Calculated properties

[DFT-PBEsol] Ba1 O6 Sb1 Sr1 V1 (F-43m) (remark: doubtful: the cell and its end members may not have kept one structure): Ba2SbVO6–Sr2SbVO6 mixing energy (Fm-3m endmembers as reference) = 6.382 meV per atom